Computed values

With ωB97M-V//ωB97X-D3(BJ), we obtain for gaseous CoF(CO)3⁻ (anion of: tricarbonylfluorocobalt) a spin multiplicity of the lowest electronic state of 2.

Calculations on gaseous Ru(acac)(cod)⁻ (anion of: (acetylacetonato)(1,5-cyclooctadiene)ruthenium) with ωB97M-V//ωB97X-D3(BJ) yield a spin multiplicity of the lowest electronic state of 1.

Calculations on gaseous RhHI2 with ωB97M-V//PBE0-D3(BJ) (remark: a ground state's spin is unsure) yield a ground-state spin multiplicity, M = 2S + 1 of 1.

With ωB97M-V//ωB97X-D3(BJ), we obtain for gaseous Rh(N2)⁺ (cation of: (dinitrogen)rhodium) a spin multiplicity of the lowest electronic state of 3.